binary-encounter-Bethe (BEB) theory on Hartree-Fock orbitals with an ωB97M-V threshold run on gaseous TaCl2I, name: dichloroiodotantalum (remark: not checked against measurements; Hartree-Fock's electronic state may differ from DFT's; a ground state's spin is unsure) finished: total electron-impact ionization cross section at 50 eV = 15.1 Å², total electron-impact ionization cross section at 70 eV = 15.4 Å², total electron-impact ionization cross section at 100 eV = 14.5 Å², total electron-impact ionization cross section at 200 eV = 11.0 Å², total electron-impact ionization cross section at 500 eV = 6.26 Å², total electron-impact ionization cross section at 1000 eV = 3.75 Å²
DFT (PBEsol) run on NiSi (Pnma), Ni on Si's site paired with one Si vacancy (remark: the same calculation in r2SCAN missed its lab check on diffusion in compounds; its lowest form is Ni vacancy plus 2 × Ni on Si's site) finished: effective formation energy (stoichiometric crystal at 300 °C) = 3.30 eV
PBEsol on r2SCAN+rVV10 geometries run on short-circuited SrRuO3(001)/wurtzite AlN(0001)/SrRuO3(001) capacitor with RuO2-terminated electrodes, 8 cation planes thick, cubic perovskite SrRuO3 strained to fit the film, single domain (remark: not checked against measurements; an electrode reconstructed; an interface reacted; sensitive to spin) finished: out-of-plane electric field in the film (negative if it opposes the polarization) = -4.3 MV/cm
RPBE//rev-vdW-DF2 run on CH3OH* + Br* → CH3O* + HBr* on Mo(110) (5.3 Br/nm² precoverage), surface cell area 1.12 nm² finished: energy of the transition state less that on the clean surface, both relative to the gas = 1.08 eV
B2GP-PLYP-D3(BJ)//ωB97X-D3(BJ) run on AlF2⁻ formation by electron attachment to gas-phase AlF2Cl with loss of a neutral chlorine atom (remark: not checked against measurements) finished: thermochemical threshold energy at 0 K = 3.03 eV
DFT (r2SCAN) run on interstitially dissolved F at the [1-10] symmetric tilt Σ3 (111) grain boundary in CsCl-type IrAl, area per solute atom of 0.62 nm² (remark: not checked against measurements; the fracture surfaces are metastable) finished: Rice-Wang change in the work of separation per solute atom (negative if embrittling) (solute at its most stable site on either fracture surface) = -2.95 eV, change in the work of separation per area (solute at its most stable site on either fracture surface) = -0.76 J/m², free-surface segregation energy from an interstitial site in bulk IrAl (negative if bound) (solute at its most stable site on either fracture surface) = -6.01 eV
r2SCAN+rVV10 run on a free-standing (0001) film of 8 cation layers cut from α (corundum, R-3c) Al2O3, indexed on a 4.8 × 4.8 × 13.0 Å cell, with 2 H2O taken up on each face per 20 Å² cell (remark: this method missed its lab check) finished: surface energy (mean of both faces, relative to the crystal and free H2O at 0 K) = -0.24 J/m2, energy change from the bare film (per H2O taken up, negative if favorable) = -1.455 eV
harmonic transition-state theory on optB88-vdW//rev-vdW-DF2 run on elementary step *CH3O → *HCHO + *H on tetragonal-phase MoSi2(110) with mixed Mo/Si termination (remark: the same calculation in rev-vdW-DF2 missed its lab check on barriers) finished: log10 of the forward rate constant in s⁻¹ (200 °C) = 1.1, log10 of the forward rate constant in s⁻¹ (300 °C) = 2.9, log10 of the forward rate constant in s⁻¹ (400 °C) = 4.2, log10 of the backward rate constant in s⁻¹ (300 °C, per site at unit coverages) = 3.4
DFT (r2SCAN) run on amorphous In-Ga-Zn-O (In:Ga:Zn = 2:1:1), O atom (of a hydroxyl; neighbours In at 2.24 Å (which has 5 O), In at 2.29 Å (6 O), In at 2.31 Å (5 O); H at 0.986 Å; 0.99 Å from the defect) at an O vacancy holding two H (charge +2; as one H on metal and a hydroxyl; the missing O was bonded to 1 In, 1 Ga and 1 Zn; nearest metals Ga at 1.8 Å, Zn at 2.1 Å, In at 2.1 Å, Ga at 3.0 Å and Zn at 3.6 Å) (remark: not checked against measurements; a learned potential made the glass; includes a lasting rearrangement of the glass; without the cell's charged background, about 0.2 eV higher per unit of positive charge; with the core hole its sign may differ) finished: initial-state O 1s binding-energy shift (relative to its element's mean in the defect-free film) = 0.57 eV, initial-state O 1s binding-energy shift (relative to the same atom without the defect) = 0.97 eV
ωB97X-D3(BJ) run on gas-phase protolysis WH2Cp2 + N2H4 → WH(NH2NH)Cp2 + H2 finished: W-N distance (new bond in the first product) = 2.05 Å, W-N Mayer bond order (new bond in the first product) = 1.10, Hirshfeld charge on the W in the first product = 0.31 e, H-H distance (new bond in the second product) = 0.76 Å, H-H Mayer bond order (new bond in the second product) = 1.00
RPBE on rescaled rev-vdW-DF2 geometries run on substitutional S on one Si site 0.4 Å below the Si-terminated TaSi2(10-12) surface (remark: the same calculation in rev-vdW-DF2 missed its lab check on pure metals) finished: substitution energy (S taken from gaseous H2S minus H2, Si returned to solid Si) = -0.75 eV, segregation energy (from the like site 4.2 Å deep, negative if this site is favored) = -1.99 eV
r2SCAN+rVV10//rev-vdW-DF2 run on elementary step Ti(NH2)Br3* → Ti(NH2)Br2* + Br* at the N/Ti-terminated (100) surface of TiN (remark: this method puts whole depositions too far uphill) finished: reaction energy (each species adsorbed separately) = 0.93 eV
LC-ωPBE-D3(BJ)/SMD//B3LYP-D4 run on breaking of the Ge-Sn bond in a cluster model of GeSn, GeH2(OH)-SnH3, on reaction with F⁻ in the aqueous phase, microsolvated by 3 additional H2O, c(etchant) = 1 mol/L, direct path without an adduct (remark: this method missed its lab check) finished: Gibbs energy barrier at 25 °C (largest rise from the reactants or any minimum reached first) = 141.4 kJ/mol, log10 of the Eyring rate per bond in s⁻¹ (25 °C, 1 mol/L of etchant) = -12.0
r2SCAN-D4//ωB97X-D3(BJ) run on gas-phase electron-impact dissociative ionization e + ReOF3 → ReF3⁺ + O + 2e (remark: not checked against measurements) finished: thermochemical threshold energy at 0 K = 15.31 eV
harmonic transition-state theory on RPBE//rev-vdW-DF2 run on the reaction SiN* → N* + Si* on Al-terminated θ-CuAl2(001) (remark: the saddle has no imaginary mode on a rigid slab) finished: log10 of the forward rate constant in s⁻¹ (200 °C) = 10.2, log10 of the forward rate constant in s⁻¹ (300 °C) = 10.8, log10 of the forward rate constant in s⁻¹ (400 °C) = 11.1, log10 of the backward rate constant in s⁻¹ (300 °C, per site at unit coverages) = 1.5
harmonic transition-state theory on r2SCAN+rVV10//rev-vdW-DF2 run on the reaction HCO* → CO* + H* on Si-terminated PtSi(011) (axes b < a < c) (remark: the same calculation in rev-vdW-DF2 missed its lab check on barriers) finished: log10 of the forward rate constant in s⁻¹ (200 °C) = 6.8, log10 of the forward rate constant in s⁻¹ (300 °C) = 8.2, log10 of the forward rate constant in s⁻¹ (400 °C) = 9.2, log10 of the backward rate constant in s⁻¹ (300 °C, per site at unit coverages) = 5.5
PBEsol on HSE06 geometries run on β-silicon nitride (P63/m, #176), V_N–Si_N, charge -3, spin 1/2, on the N site with 3 Si at a mean 1.74 Å and the N site with 3 Si at a mean 1.74 Å, about C1 symmetry, nucleus: Si with 4 N at 1.69 to 1.75 Å, 5.23 Å from the atom with the most spin (remark: the isotropic part lacks core polarization) finished: isotropic ²⁹Si hyperfine coupling a = -52.6 MHz, axial ²⁹Si hyperfine coupling b (A∥ = a + 2b) = -1.99 MHz
r2SCAN with spin–orbit coupling + Boltzmann transport with a constant mean free path run on La2C2Cl (C2/c, #15), r2SCAN-relaxed structure, b < c < a (remark: not checked against measurements) finished: transverse orbital magnetoresistance Δρ/ρ (averaged over three axes, with field times mean free path at 100 T nm) = 1.4 %, transverse orbital magnetoresistance Δρ/ρ (averaged over three axes, with field times mean free path at 1000 T nm) = 39 %, longitudinal orbital magnetoresistance Δρ/ρ (averaged over three axes, with field times mean free path at 100 T nm) = 1.4 %, longitudinal orbital magnetoresistance Δρ/ρ (averaged over three axes, with field times mean free path at 1000 T nm) = 33 %
RPBE on rescaled r2SCAN geometries run on Rh (Fm-3m), free-standing 1.32 nm thick (111) film, 6 atomic layers, 300 K, current along [10-1] (remark: not checked against measurements; functionals differ widely on its moments) finished: ballistic conductance per width (Fermi level shifted by -0.2 eV) = 33.9 G₀/nm, ballistic conductance per width (Fermi level shifted by -0.1 eV) = 33.4 G₀/nm, ballistic conductance per width (Fermi level shifted by +0.1 eV) = 30.1 G₀/nm, ballistic conductance per width (Fermi level shifted by +0.2 eV) = 30.3 G₀/nm
HSE06//r2SCAN+rVV10 run on initially clean monoclinic ZrO2(-111) with 10.5 HBr per nm² adsorbed, 1.33 nm² surface cell (remark: a rebuilt layer, which a real surface needn't reach) finished: shift of the vacuum level from the unmodified surface (against the potential deep in the slab) = 1.82 eV
ωB97M-V//PBE0-D3(BJ) run on gas-phase reaction SeCl2 + NH3 → SeCl(NH2) + HCl (remark: not checked against measurements; the barrier from the reactants' complex may be much higher) finished: activation enthalpy at 298 K (one step, from separated reactants) = 13.2 kJ/mol, Gibbs energy of activation at 298 K and 1 bar (one step, from separated reactants) = 58 kJ/mol, Gibbs energy of activation at 500 K and 1 bar (one step, from separated reactants) = 89 kJ/mol, Gibbs energy of activation at 700 K and 1 bar (one step, from separated reactants) = 120 kJ/mol
r2SCAN-D4//ωB97X-D3(BJ) run on the gas-phase dissociation PtOCl2 → PtCl2 + O (remark: not checked against measurements; a ground state's spin is unsure) finished: bond dissociation energy at 0 K = 2.94 eV
HSE06 on r2SCAN geometries run on amorphous InGaZnO4, In atom (bonded to 6 O; 3.99 Å from the defect) at an O vacancy holding two H (charge 0; as two H on metals; the missing O was bonded to 3 In and 1 Zn; nearest metals In at 1.8 Å, Zn at 2.0 Å, In at 2.2 Å, In at 2.6 Å and Ga at 3.5 Å) (remark: such values missed their lab check, which had only other elements; a learned potential made the glass; includes a lasting rearrangement of the glass) finished: quadrupole coupling C_Q of ¹¹⁵In = -305 MHz
ωB97X-D3(BJ) run on the transition state of the gas-phase ligand exchange Ru(EtCp)(dmpd) + Al(CH3)3 → Ru(dmpd)(CH3) + Al(EtCp)(CH3)2, singlet path, step 1 of 2; dmpd: 2,4-dimethylpentadienyl finished: magnitude of the imaginary frequency = 135 cm-1, total Hirshfeld charge on the first reactant's atoms = 0.28 e